1. fcc Rh Σ5(001) twist GB with Al solute, substitutional solute on the Rh site, 2.77 atoms nm⁻²: r2SCAN meta-GGA d_min(Al-Rh) 2.45 Å, QTAIM (Bader) atomic charge of the Al solute 2.08 e, Δδn (normal expansion, relative to clean GB) -0.02 Å